Crystal  System  Theory  Remark  Quadrupole coupling C_Q of ¹⁷O [MHz]  Field-gradient asymmetry η
amorphous In-Ga-Zn oxide (In:Ga:Zn = 3:1:2)  O atom (bonded to 1 In and 2 Ga; 3.57 Å from the defect) at an O vacancy holding two H (charge +2; as one H on metal and a hydroxyl; the missing O was bonded to 1 In and 2 Zn; nearest metals Zn at 1.9 Å, Zn at 2.0 Å, In at 2.1 Å, In at 3.3 Å and Ga at 3.4 Å)  r2SCAN  such values missed their lab check; a learned potential made the glass  4.19  0.61